compound, symmetry, functional, result
CaNi4AsP2, "P4/mmm, tetragonal", r²SCAN, plasma frequency 4.55 eV; rms Fermi velocity 4.35 ×10⁵ m/s; resistivity times mean free path 10.6 ×10⁻¹⁶ Ω m²; lowest plasma frequency 3.80 eV; highest plasma frequency 4.88 eV; resistivity times mean free path along best axis 9.39 ×10⁻¹⁶ Ω m²
TlGa3I4, "Cmmm, orthorhombic", r2SCAN+rVV10, hole mass (along a) 0.25 m_e; hole mass (along b) 0.30 m_e; hole mass (along c) 0.33 m_e
Pd2RhSe4, "P-1, triclinic", r²SCAN, reflectance (450 nm) 52 %; reflectance (550 nm) 54 %; reflectance (633 nm) 55 %; reflectance (650 nm) 55 %
LiBaGdO3, "Cmcm, orthorhombic", r²SCAN, nearest neighbours (Li–O) 1.89 Å; nearest neighbours (Gd–O) 2.31 Å; nearest neighbours (Ba–O) 2.76 Å
Y2CoGe3, "Cm, monoclinic", r²SCAN, "electrons per atom (filled shells, Y 4d) 2.2; band centre from the Fermi level (filled shells, Y 4d) -2.54 eV; electrons per atom (filled shells, Co 3d) 8.0; band centre from the Fermi level (filled shells, Co 3d) -1.62 eV; electrons per atom (filled shells, Ge 4s) 1.4; band centre from the Fermi level (filled shells, Ge 4s) -8.78 eV"
Li3TaS4, "P-43m, cubic", r2SCAN+rVV10, bulk modulus 12 GPa
CsNpBr6, "R-3m, rhombohedral", r2SCAN+U, mean Bader basin volume (Cs) 41.0 Å³; mean Bader basin volume (Np) 18.4 Å³; mean Bader basin volume (Br) 41.9 Å³
La2AgZn3Sn4, P-4m2, r²SCAN, resistivity times mean free path along worst axis 99.1 ×10⁻¹⁶ Ω m²
NaAg2PO4, "I-42m, tetragonal", r²SCAN, field gradient Vzz (P) -0.24 ×10²¹ V/m²; field gradient's asymmetry (P) 0.00; field gradient Vzz (O) 8.04 ×10²¹ V/m²; field gradient's asymmetry (O) 0.65; quadrupole coupling size (O) 4.98 MHz; highest NQR line (O) 1.40 MHz
FeIn2TeSe3, "P1, triclinic", r2SCAN+rVV10, electron density of states mass 2.3 m_e; effective density of conduction states at 300 K 8.7e+19 per cm³; distance to the next conduction band of its spin 0.38 eV; hole mass 4.1 m_e; hole density of states mass 5.6 m_e; effective density of valence states at 300 K 3.3e+20 per cm³
CuAl, "Pmmn, orthorhombic", r²SCAN, absorption of a small sphere in water (400 to 700 nm) 8.3 μm²/μm³; absorption of a small sphere in water (700 to 1350 nm) 3.0 μm²/μm³
TlSc(SeO4)2, "C2/m, monoclinic", r²SCAN, field gradient Vzz (Se) -5.89 ×10²¹ V/m²; field gradient's asymmetry (Se) 0.22
K4UNb3O12, Im-3m, r2SCAN+U, theoretical band gap with spin-orbit coupling 1.46 eV
BiSnSe3, "P21/m, monoclinic", r2SCAN+rVV10, states at the Fermi level 0.32 per eV per atom
Ru2HfIn, "P4/mmm, tetragonal", r²SCAN, field gradient Vzz (Ru) -2.99 ×10²¹ V/m²; field gradient's asymmetry (Ru) 0.00; quadrupole coupling size (Ru) 33.3 MHz; highest NQR line (Ru) 9.99 MHz; field gradient Vzz (Hf) 5.09 ×10²¹ V/m²; field gradient's asymmetry (Hf) 0.00
TiVB4, Immm, r²SCAN, "electrons per atom (filled shells, Ti 3d) 2.9; band centre from the Fermi level (filled shells, Ti 3d) -3.72 eV; electrons per atom (filled shells, V 3d) 3.9; band centre from the Fermi level (filled shells, V 3d) -3.17 eV; electrons per atom (filled shells, B 2p) 2.6; band centre from the Fermi level (filled shells, B 2p) -5.83 eV"
SnWO4, "P2/c, monoclinic", r²SCAN, nearest neighbours (W–O) 1.75 Å; nearest neighbours (Sn–O) 2.19 Å
KNaO, "P4/nmm, tetragonal", r²SCAN, electron mass (in the ab plane) 0.38 m_e; electron mass (along c) 0.41 m_e
Sc6Mn2Ga, "Immm, orthorhombic", r²SCAN, volume 20.9 Å³/atom
Bi3O4F, "R-3m, rhombohedral", r²SCAN, formation energy -1.50 eV/atom
Ba3CoRu2O9, "P-3m1, trigonal", r2SCAN+U, hole mass (in the ab plane) 3.8 m_e; hole mass (along c) 24 m_e
Lu6UO12, "R-3, rhombohedral", r²SCAN, field gradient Vzz (Lu) -24.4 ×10²¹ V/m²; field gradient's asymmetry (Lu) 0.37; quadrupole coupling size (Lu) 2057 MHz; highest NQR line (Lu) 435 MHz; field gradient Vzz (U) 57.3 ×10²¹ V/m²; field gradient's asymmetry (U) 0.00
La2Ni3RhSb4, "P-4m2, tetragonal", r²SCAN, formation energy -0.78 eV/atom
KUSi2O7, "P4/mbm, tetragonal", r2SCAN+U, theoretical least direct gap 2.70 eV; theoretical band gap with spin-orbit coupling 2.25 eV